Simulation summary

Compound & Space group & Case & Functional & Remark & Result \\
\hline
PtRu$_{6}$Nb$_{5}$ & Immm, No. 71 & (001) surface plane, d$_{slab}$ = 19.0 Å & HISS & doubtful: it includes the strain energy of another functional's geometry & surface formation energy 3.0 J m⁻² \\
Co2Ni3Cu2 & I4mm & neutral Ni-on-Cu antisite (next to 8 Cu and 4 Ni), 35-atom cell, from the pure elements & BEEF-vdW & doubtful: it includes the strain energy of another functional's geometry & defect formation energy 0.0 eV \\